Calculated properties

We ran HSE06 (partly with r2SCAN force constants) + T-matrix and Boltzmann transport on Si-site Mn in 4H-CSi (-2 charge state with 5 unpaired electrons, at the Si k site of the 4H polytype, orientationally averaged, excluding scattering by free carriers) (remark: the same calculation in r2SCAN missed its lab check on dopants that give free carriers; the defect's scattering is probably a little low; leaves out scattering by the defect's spin or reorientation) and found that its threshold defect concentration (lowering the lattice thermal conductivity at 300 K by 10%) is 3.3e+18 cm⁻³ and its threshold defect concentration (lowering the lattice thermal conductivity at 300 K by 50%) is 7.9e+19 cm⁻³. We ran r2SCAN + T-matrix and Boltzmann transport on interstitial H in β-Si3N4 (P63/m) (charge +1, no free-carrier scattering, averaged over directions) (remark: this method missed its lab check on dopants that give free carriers; the defect's scattering is probably a little low; this method makes the pure crystal's conductivity far too high; a defect's relative effect may be much too large) and found that its threshold defect concentration (lowering the lattice thermal conductivity at 300 K by 10%) is 6.7e+19 cm⁻³. We ran PBEsol (partly with r2SCAN force constants) + T-matrix and Boltzmann transport on a Ni interstitial defect in monoclinic HfO₂ (charge state +2, free-carrier scattering neglected, directionally averaged) (remark: the same calculation in r2SCAN missed its lab check on dopants that give free carriers; the defect's scattering is probably a little low; the host's anharmonic force constants fit less well than usual) and found that its threshold defect concentration (lowering the lattice thermal conductivity at 300 K by 10%) is 6.7e+19 cm⁻³. When Si on B's site in zinc-blende BP (F-43m) (charge +1, no free-carrier scattering) is calculated with PBEsol (partly with r2SCAN force constants) + T-matrix and Boltzmann transport (remark: the same calculation in r2SCAN missed its lab check on dopants that give free carriers), the threshold defect concentration (lowering the lattice thermal conductivity at 300 K by 10%) is 7e+18 cm⁻³ and the threshold defect concentration (lowering the lattice thermal conductivity at 300 K by 50%) is 1.6e+20 cm⁻³. When W on C's site in C (Fd-3m) (neutral, 2 unpaired electrons) is calculated with HSE06 (partly with r2SCAN force constants) + T-matrix and Boltzmann transport (remark: the same calculation in r2SCAN missed its lab check; leaves out scattering by the defect's spin or reorientation; from a small supercell, whose images affect the defect strongly), the threshold defect concentration (lowering the lattice thermal conductivity at 300 K by 10%) is 1.1e+18 cm⁻³ and the threshold defect concentration (lowering the lattice thermal conductivity at 300 K by 50%) is 1.4e+19 cm⁻³. When Ga-site Ge in GaN (charge state +1, free-carrier scattering neglected, directionally averaged) is calculated with HSE06 (partly with r2SCAN force constants) + T-matrix and Boltzmann transport (remark: the same calculation in r2SCAN missed its lab check on dopants that give free carriers; the defect's scattering is probably a little low), the threshold defect concentration (lowering the lattice thermal conductivity at 300 K by 10%) is 8.7e+19 cm⁻³. We ran HSE06 (partly with r2SCAN force constants) + T-matrix and Boltzmann transport on Al-site Ga in AlSb (charge state q = 0) (remark: the same calculation in r2SCAN missed its lab check) and found that its threshold defect concentration (lowering the lattice thermal conductivity at 300 K by 10%) is 2.4e+19 cm⁻³ and its threshold defect concentration (lowering the lattice thermal conductivity at 300 K by 50%) is 3.5e+20 cm⁻³. We ran r2SCAN + T-matrix and Boltzmann transport on a Mo interstitial defect in AsGa (charge state q = 0) (remark: this method missed its lab check) and found that its threshold defect concentration (lowering the lattice thermal conductivity at 300 K by 10%) is 6.9e+18 cm⁻³ and its threshold defect concentration (lowering the lattice thermal conductivity at 300 K by 50%) is 1.1e+20 cm⁻³.